First-principles data

Ir1 Li1 O6 Rb2 in Fm-3m, cubic by HSE06 -> computed smallest direct gap 1.248 eV, median energy of the optical transitions 2.946 eV
C1 F1 O3 Rb1 Sr1 in P-6m2, hexagonal by MS2 -> computed smallest direct gap 4.645 eV
Cd1 Hg4 Mg1 Te6 in P3m1, trigonal by MN15 -> computed smallest direct gap 1.269 eV
Al2 Ga1 Lu2 N5 in R-3m, rhombohedral, under uniaxial strain of -3.6% in the [1-100] direction, other dimensions fixed by PBEsol -> computed smallest direct gap 1.486 eV
Al2 As1 Sb1 in I-42d, tetragonal, (001) plane strained biaxially by +2.4%, remaining dimensions unchanged by HSE06 -> computed smallest direct gap 1.781 eV
Ag3 S1 Se3 V1 in R3m, rhombohedral by HSE06 -> computed smallest direct gap 1.780 eV
Ag1 Fe1 Se2 in I-42d, tetragonal, in the unit cell of AgFeS$_2$ by HISS -> computed smallest direct gap 2.052 eV, largest spin moment on one atom 3.739 μB
Ba2 F8 Si1 in C2/m, monoclinic by r²SCAN+D3(BJ) -> computed smallest direct gap 7.219 eV
Ba1 Ca1 O6 Ra1 Se1 in F-43m, cubic by DD-RSH-CAM -> computed smallest direct gap 5.763 eV
Ir1 Li1 S1 Se1 in R3m, rhombohedral by PBEsol -> computed smallest direct gap 0.766 eV
KLi2Bi in Pmmn by HSEsol -> computed smallest direct gap 0.802 eV
alpha-GeTe in R3m, rhombohedral, under an applied pressure of 0.5 GPa by BLYP -> computed smallest direct gap 0.831 eV